DFT results

SrGeTeO6 (P312), interstitial O
functional: r²SCAN with HSE06 band edges
remark: further charges may be stable
ZPL (e⁻ capture at q = +1): 3.34 eV
relaxation energy E_rel (electron capture, initial charge +1): 1.47 eV
mean energy of the phonons coupled to electron capture by a center of charge +1: 84 meV
lower-bound Huang-Rhys factor for capture of an electron by the defect with charge +1: 17.5
classical ΔEb for nonradiative electron capture at charge +1: 0.60 eV
Eem (radiative e⁻ capture, initial charge +1): 1.88 eV